free-standing (01-11) film of 6 cation layers cut from hexagonal (P-3m1) La2O3, pristine surface, indexed using lattice parameters 3.9, 3.9 and 6.1 Å | r2SCAN+rVV10 (remark: not checked against measurements) | surface stress along the cell's 3.93 Å edge (positive if tensile) 1.98 N/m | surface stress perpendicular to the cell's 3.93 Å edge (positive if tensile) 1.12 N/m | magnitude of the shear surface stress along the cell's 3.93 Å edge 0.00 N/m